First-principles data

* K₃Li₂I₅ (Imm2): DFT (r2SCAN) min. optical phonon freq. at Γ (imag. as negative) 32.23 cm⁻¹, average ε∞ 2.838, isotropically averaged refractive index n(λ → ∞) 1.685
* MgO (R3m), on the lattice of ZnO: DFT (r2SCAN) min. optical phonon freq. at Γ (imag. as negative) 101.2 cm⁻¹
* Cs₂Na₃LiF₆ (C2): hybrid DFT (HSE06) computed electronic band gap 8.1 eV
* Zn₅S₂SeTe₂ (Cm), +2% biaxial strain parallel to (001), zero out-of-plane strain: r2SCAN+rVV10 computed electronic band gap 1.4 eV
* Rb₃K₃Hg₃Te₂Se (Imm2): PBEsol+D3 (remark: doubtful) me* 0.41 m₀
* Rb₂KInBr₄ (P2/m), uniaxial ε_[001] = +2%, ε⊥ = 0: WC computed smallest valence-to-conduction band gap at the same k-point 3.148 eV
* V₂WMo (Fm3̄m): HSEsol computed electronic band gap 0.0 eV
* Al₈P₅Sb₃ (Pm), +2.25% biaxial strain parallel to (010), zero out-of-plane strain: hybrid DFT (HSE06) computed smallest valence-to-conduction band gap at the same k-point 1.134 eV, elastic strain energy 12.86 meV/atom, average in-plane stress (tensile positive) 3.739 GPa
* IrIn₆ (P4/mmm), -2% isotropic strain within the (001) plane: r2SCAN+D3(BJ) mean atomic volume 23 A^3/atom
* Ba₂HfS₄ (I4/mmm), -1.5% isotropic strain within the (001) plane: DFT (r2SCAN) (remark: without LO-TO splitting) highest Γ-point phonon frequency 391 cm⁻¹
* SrCa₄O₅ (C2/m), -1.6% isotropic strain within the (001) plane: DFT (r2SCAN) mean atomic volume 14 A^3/atom
* RbSrMg4 (F-43m), on the lattice of BaSrMg4: DFT-PBEsol (remark: doubtful) density of states N(E) averaged over approximately EF ± 0.2 eV 0.802 states/eV per atom
* CdHg5S2Te4 (P3m1): N12 elastic constant C44 12.84 GPa, Poisson's ratio νH in the Hill approximation 0.341, polycrystalline longitudinal sound velocity 2.855 km s⁻¹, polycrystalline shear wave velocity 1.402 km s⁻¹, Debye temperature (elastic) 147.7 K
* ZrTiTe6 (Pm): DFT (r2SCAN) (remark: doubtful: it includes the strain energy of another functional's geometry) E_form -0.7 eV per atom
* MgSbSe₂I (C2/m), under uniaxial strain of +1.6% in the [100] direction: DFT (r2SCAN) elastic strain energy 0.863 meV/atom, uniaxial normal stress (compression negative) 0.596 GPa
* Mg₃Cd₂ZnTe₆ (P3m1): DFT (r2SCAN) hole effective mass (harmonic mean over directions) 0.396 m₀